Task: estimate the SCAN result for monoclinic Si$_4$AsN$_3$O$_2$ [Cc] (ordered P1 structure with 31% unlike-atom pairs) (remark: doubtful: it includes the strain energy of another functional's geometry).
Answer: energy relative to the P1 order with 54% unlike pairs -65.09 meV/atom